We ran r²SCAN+rVV10 on the reaction O-[C10H23Si]* + MoO2Cl2 → O-MoOCl2(O[C10H23Si])* at a full inhibitor layer of (dimethylamino)dimethyl(octyl)silane (bound by SiMe2(nOct)(NMe2) + H* → SiC10H23* + C2H7N; 2.7 per nm²), less one molecule per cell, on amorphous Al2O3 with 7.2 OH per nm² (1.11 nm² cell) (remark: one patch of a glass that a learned potential made; the slab has a lower form) and found that its Bader charge on the reacting Si atom in the transition state is 3.00 e and its Bader charge on the reacting Mo atom in the transition state is 2.56 e.

When the reaction Si(NCO)4 → Si(NCO)3* + NCO* on clean ruthenium (0001) surface (surface cell area 1.01 nm²) is calculated with r²SCAN+rVV10, the Bader charge on the reacting Si atom in the transition state is 2.81 e and the Bader charge on the reacting N atom in the transition state is -1.20 e.

We ran r²SCAN+rVV10 on the reaction HfCl4 → HfCl3* + Cl* at a full inhibitor layer of (dimethylamino)trimethylsilane (bound by SiMe3(NMe2) → SiC5H14N* + H*; 2.7 per nm²) on bare CoSi2(111) with the surface stacking sequence Si/Co/Si (surface cell area 1.10 nm²) (remark: a surface atom is drawn up, over an unknown barrier) and found that its Bader charge on the reacting Si atom in the transition state is 0.55 e, its Bader charge on the reacting Hf atom in the transition state is 2.17 e and its Bader charge on the reacting Cl atom in the transition state is -0.57 e.

We ran r²SCAN+rVV10 on the reaction O-[C3H9Si]* + Cu(dmap)2 → O-Cu(dmap)* + [C3H9Si]dmap (Cu(dmap)2 = bis(1-dimethylamino-2-propoxo)copper) at a full inhibitor layer of (dimethylamino)trimethylsilane (bound by SiMe3(NMe2) + H* → SiC3H9* + C2H7N; 2.8 per nm²), less one molecule per cell, on OH-terminated amorphous SiO2 (4.1 OH nm⁻²) (surface cell area 1.45 nm²) (remark: an unconfirmed saddle; one patch of a glass that a learned potential made; the slab has a lower form) and found that its Bader charge on the reacting Si atom in the transition state is 3.01 e and its Bader charge on the reacting Cu atom in the transition state is 1.12 e.